| Crystal | Symmetry | Case | Method | Remark | Result |
|---|---|---|---|---|---|
| amorphous HfO2 with 6.7 OH per nm² | - | reaction C6H12BO3* + H* → C6H13BO3 at a full inhibitor layer of pinacolborane (bound by HBpin + H* → BC6H12O2* + H2; 3.3 per nm²), 1.19 nm² cell | r2SCAN+rVV10 | one patch of a glass that a learned potential made | H–O separation at the saddle point for the bond that forms 0.98 angstrom; O–H separation at the saddle point for the bond that breaks 2.06 angstrom; O–Hf separation at the saddle point for the bond that breaks 2.41 angstrom; lower limit of the transition-state imaginary frequency 122 cm⁻¹; zero-point correction to the energy barrier (ΔZPE‡) 0.00 eV |
| rutile SnO2 | P42/mnm | Ag_Sn, q = +1 | r2SCAN | such values missed their lab check | oxygen 1s initial-state chemical shift in binding energy, referenced to the perfect lattice and averaged over the 2 atoms in the lower-valued of 2 distinct sets lying 2.0 Å from the centre of the defect 1.02 eV; initial-state ΔE_B(O 1s) w.r.t. perfect crystal (avg. of 4 atoms at r = 2.0 Å from defect center, higher-valued of 2 site types at this r) 1.10 eV; initial-state contribution to the O 1s XPS binding-energy shift from the pristine crystal, averaged over 4 atoms 3.6 Å from the defect centre 0.31 eV; initial-state contribution to the O 1s XPS binding-energy shift from the pristine crystal, averaged over 2 atoms 4.6 Å from the defect centre 0.43 eV |
| amorphous-phase As2Se3 | - | reaction As-As + H2O → As-OH + H-As of one molecule with one As-As bond, at one 2.57 Å bond picked for a low transition state and for a low product, with the attacked As bonded to 2 Se and 1 As, and the leaving As to 2 Se and 1 As at angles of 97° and 98° to the bond, at the transition state | r2SCAN+rVV10 | a learned potential made the glass; a higher saddle may lie on the way | imaginary normal-mode frequency with the remainder of the glass matrix immobilized 356 cm⁻¹; As–As distance between the attacked center and the leaving atom 4.38 angstrom; distance of the molecule's oxygen atom from the attacked arsenic atom 2.01 angstrom; d(O_molecule–H_transferred) 1.17 angstrom; distance between the leaving As and the transferred H 1.86 angstrom |
| gas-phase dissociative ionization e⁻ + Ti(OMe)4(OH2) → Ti(OMe)4 + H2O⁺ + 2 e⁻ | - | - | ωB97M-V//ωB97X-D3(BJ) | not checked against measurements | thermochemical onset at 0 K 12.82 eV |
| non-crystalline InGaZnO4 formed by cooling at 3 kelvin per picosecond | - | metal with a share of the trapped electrons at interstitial H (charge -1; with two electrons trapped on metals) | HSE06 ΔSCF on r2SCAN geometries | not checked against measurements; a learned potential made the glass; some sites may ionize in a larger cell; most sites include a lasting rearrangement of the glass; most sites are probably less stable than at charge +1 | 1σ scatter in ΔE_B(Ga 2p) over 10 sites where the atom is Ga 0.32 eV; 1σ scatter in ΔE_B(Zn 2p) over 5 sites where the atom is Zn 0.14 eV |
| atomic F adsorbed on a free monolayer of WS2 | - | coverage 0.72 per nm² | r2SCAN+rVV10 | not checked against measurements | adsorption energy (negative if bound) -1.32 eV; E(adsorbate/surface) − E(surface) − ½E(F2) -0.45 eV |
| the reaction H2* → 2 H* on Rh(111) precovered with 2.5 (EtCp) per nm² | - | 1.57 nm² cell | r2SCAN+rVV10//rev-vdW-DF2 | the same calculation in rev-vdW-DF2 missed its lab check on clean surfaces' barriers; the slab's lower magnetic state isn't used; the top lies below the separated reactants or products | E_a,rev (from separately adsorbed products) 0.83 eV; apparent activation energy relative to the gas-phase reactant -0.22 eV |
| AcBbA BcCaB-stacked α-In2Se3 bilayer with the fourfold-coordinated sides facing inward | - | under 2 GPa of vertical compressive stress, atomic planes lettered upward, capitals mark anions | HSE06 on r2SCAN+rVV10 geometries | not checked against measurements; a layer's own planes slip at some shifts, so it may keep its form only by symmetry | change in average atomic-site electrostatic potential from the bottom layer to the top layer -0.5 mV |
| H-terminated Ge(100)-(2×1), one H per surface dimer atom | - | reaction Ge-H* + BuSH → Ge-SBu* + H2 (BuSH = butanethiol), 1.28 nm² surface unit cell, gas-phase pressure of 10 Pa | transition-state theory on HSE06-D3(BJ)//r2SCAN+rVV10 | not checked against measurements | log10 k in s⁻¹ for the product desorption step at 250 °C 12.6 |
| an isolated pair of neutral N and Na atoms | - | lowest electronic state found, spin-unrestricted | scalar-relativistic r2SCAN | - | net unpaired electron count at an internuclear distance of 0.3 Å 2; net unpaired electron count at an internuclear distance of 0.35 Å 2; net unpaired electron count at an internuclear distance of 0.4 Å 2; net unpaired electron count at an internuclear distance of 0.45 Å 2; net unpaired electron count at an internuclear distance of 0.5 Å 2; net unpaired electron count at an internuclear distance of 0.6 Å 2 |
| Ga–Sn pair (neutral atoms, isolated) | - | lab energies for Ga on stationary Sn, classical scattering off the repulsive wall of the lowest electronic state found | scalar-relativistic r2SCAN | not checked against measurements | nuclear stopping cross section per target atom at a projectile energy of 159 eV 330 eV Å²; nuclear stopping cross section per target atom at a projectile energy of 476 eV 641 eV Å²; nuclear stopping cross section per target atom at a projectile energy of 1587 eV 1180 eV Å²; nuclear stopping cross section per target atom at a projectile energy of 4762 eV 1860 eV Å² |
| amorphous SiO2 slab bearing 4.1 OH per square nanometer of surface | - | band of the bend of OH bonded to Si (the lower in wavenumber of 2 such; one mode per cell) at the reacting site after the step O-SiHCl2* + H2O → O-SiHCl(OH)* + HCl (earlier: SiHCl3 binds at O-H and loses Cl as HCl), in-plane cell area of 1.5 nm² | PBEsol | not checked against measurements; one small patch, and a learned potential made the glass; the product may have lower forms | per-cell infrared absorption intensity for light polarized normal to the surface 4.4 km/mol |
| (10-13)[1-210] symmetric tilt GB in hcp Re | - | - | PBEsol + Landauer transport | the same calculation in r2SCAN missed its lab check | AR 0.519 fΩ m²; R̄ 42.3 %; areal Landauer conductance 0.8152 ×10¹⁵ S/m² |
| OH_Se defect in free-standing single-layer 2H-WSe2 | - | - | rev-vdW-DF2 | - | equilibrium charge state at midgap 1 e |
| GaCl3 adsorbed on bare wurtzite ZnO(10-10) | - | coverage 0.75 per nm², intact | RPBE-D3//r2SCAN+rVV10 | not checked against measurements; counts from the monomer, though the vapour can be largely dimers | adsorption energy (negative if bound) -2.72 eV |
| amorphous In-Zn oxide (In:Zn = 2:1) | - | O atom (bonded to 3 In; 3.66 Å from the defect) at an O vacancy holding two H (charge 0; as two H on metals; the missing O was bonded to 2 In and 2 Zn; nearest metals In at 2.1 Å, Zn at 2.2 Å, Zn at 2.3 Å, In at 2.3 Å and Zn at 3.3 Å) | LAK on r2SCAN geometries | such values missed their lab check; a learned potential made the glass | nuclear quadrupole coupling constant C_Q of ¹⁷O 3.66 MHz |
| m-ZrO2 | - | migration of the Ti_Zr–Vac_Zr pair, path: the lowest for long-range travel along one line, charge -4 | HSE06 | not checked against measurements | activation energy for migration 2.35 eV |
| La3Ga | Pm-3m | r2SCAN structure | HSE06 + Boltzmann transport with a constant relaxation time | the same calculation in r2SCAN missed its lab check on Hall coefficients for a constant mean free path; the lattice has imaginary phonons at 295 K in one or more functionals | low-field ordinary Hall constant at 295 K (positive if hole-like) -0.838 ×10⁻¹⁰ m³/C |
| the gas-phase dissociative electron attachment e⁻ + GeCl3(NCO) → GeCl3 + NCO⁻ | - | - | ωB97M-V//ωB97X-D3(BJ) | not checked against measurements | thermochemical onset at 0 K 0.37 eV |
| fragmentation of gaseous PdH⁺ to Pd⁺ and neutral H | - | - | ωB97M-V//ωB97X-D3(BJ) | not checked against measurements; includes a large, rough spin-orbit shift | energy change on dissociation at 0 K 1.88 eV |
| RhCl3 adsorbed on Al/Rh-terminated RhAl(110) | - | - | detailed balance with unit sticking on RPBE//rev-vdW-DF2 | the same calculation in rev-vdW-DF2 missed its lab check on binding energies; some starts fell apart, so it may be short-lived | log₁₀ of the desorption rate coefficient in s⁻¹ at 200 °C -13.3; log₁₀ of the desorption rate coefficient in s⁻¹ at 300 °C -7.9; log₁₀ of the desorption rate coefficient in s⁻¹ at 400 °C -4.2 |
| amorphous Ga2O3 | - | O atom (bonded to 3 Ga at 1.81 to 1.90 Å), defect-free, quenched sample 4 | r2SCAN | such values missed their lab check; a learned potential made the glass | nuclear quadrupole coupling constant C_Q of ¹⁷O 5.19 MHz; η_Q 0.27 |
| Si0.5Ge0.5(100)-(2×1) with the dangling bond of each dimer atom saturated by one H | - | reaction Ge-H* + PH3 → Ge-PH2* + H2, 1.22 nm² surface unit cell, gas-phase pressure of 10 Pa | transition-state theory on rev-vdW-DF2//r2SCAN+rVV10 | this method missed its lab check on sticking probabilities; one random arrangement of the alloy; with estimated vibrations | log10(net TOF / s⁻¹) at 150 °C, without competing reactions -18.8; log10(net TOF / s⁻¹) at 250 °C, without competing reactions -15.0; log10(net TOF / s⁻¹) at 350 °C, without competing reactions -12.3; log10(net TOF / s⁻¹) at 450 °C, without competing reactions -10.4 |
| rutile GeO2 | - | N_O, neutral charge state, 1 unpaired electron, defect concentration 1 × 10²⁰ cm⁻³ | HSE06 (partly with r2SCAN force constants) + T-matrix and Boltzmann transport | the same calculation in r2SCAN missed its lab check; leaves out scattering by the defect's spin or reorientation | defect contribution to the mean phonon scattering rate at 1.5 THz 0.026 ns⁻¹; defect contribution to the mean phonon scattering rate at 2 THz 0.083 ns⁻¹; defect contribution to the mean phonon scattering rate at 3 THz 0.49 ns⁻¹; defect contribution to the mean phonon scattering rate at 4 THz 2.8 ns⁻¹; defect contribution to the mean phonon scattering rate at 6 THz 11 ns⁻¹; defect contribution to the mean phonon scattering rate at 8 THz 6.4 ns⁻¹ |
| Bi(NH2)2⁻ formation through loss of neutral NH2 in DEA to gaseous Bi(NH2)3 | - | - | r2SCAN-D4//ωB97X-D3(BJ) | not checked against measurements | thermochemical onset at 0 K 1.34 eV |
| interstitial H near the interface of Si3N4 on the polar faces of GaN | - | in amorphous Si3N4, 0.9 Å from interface 2 with N-face GaN(000-1), bonded to 1 N in charge state +1 and to 1 Si in charge state -1 | r2SCAN | one site in one model; the same calculation in HSE06 missed its lab check | spacing of the (q/q−1) and (q+1/q) charge transition levels, U_eff = ε(q/q−1) − ε(q+1/q), at q = 0 -3.42 eV |
| Zn and Ti co-doped wurtzite AlN (12.5% and 12.5% of cation sites, respectively) | - | fully relaxed, one Al36Zn6Ti6N48 SQS, lowest unconstrained polarization switching pathway found for 48 f.u. | PBEsol | not checked against measurements | polarization switching barrier 75.3 meV per formula unit |
| beta-Si3N4 | - | Fe diffusing interstitially, path: the lowest for long-range travel along one line, charge 0 | r2SCAN | not checked against measurements | activation energy for migration 0.37 eV; migration volume (positive if pressure raises the barrier) 1.6 Å3 |
| gas-phase dissociative ionization e⁻ + SiMe(NMe2)3 → SiMe(NMe2)2⁺ + NMe2 + 2 e⁻ | - | - | ωB97M-V//ωB97X-D3(BJ) | not checked against measurements | thermochemical onset at 0 K 9.28 eV |
| clean alpha-Al2O3 (0001) | - | ordered monolayer of the phosphonic acid C12H24F3O3P (R-PO(OH)2 → RPO3H* + H*, R = 12,12,12-trifluorododecyl, H* on a surface anion) | optB88-vdW on rev-vdW-DF2 geometries | this kind of calculation missed its lab check; at one density or more, includes a rearrangement of the surface; at one density or more, protons moved, so the layer isn't quite the equation's product | coverage Γ of lowest E per molecule (tested at 2.56, 3.41 and 3.83) 2.56 molecules/nm² |
| otherwise hydrogen-covered AlN(0001) surface | - | reaction GaH(g) + NH2* → NH(GaH2)* (insertion in a surface bond) at a surface Al atom, H-covered to 0.75 monolayer, next to an H-covered Al, 1.00 nm² periodic surface cell | HSE06-D3(BJ)//r2SCAN+rVV10 | not checked against measurements; a lower path may exist; the surface rearranged as it relaxed | transition-state energy relative to the adsorbed state 3.15 eV; relative energy of the transition state (zero = separated reactants) 0.30 eV; activation energy for the back reaction 2.49 eV |
| Cd–W pair (neutral atoms, isolated) | - | classical trajectories on the repulsive branch of the lowest potential curve found, at the stated c.m. energy | scalar-relativistic ωB97M-V | not checked against measurements | momentum transfer cross-section σ_mt at a collision energy of 100 eV 5.39 Å²; momentum transfer cross-section σ_mt at a collision energy of 300 eV 3.46 Å²; momentum transfer cross-section σ_mt at a collision energy of 1000 eV 2.02 Å²; momentum transfer cross-section σ_mt at a collision energy of 3000 eV 1.14 Å² |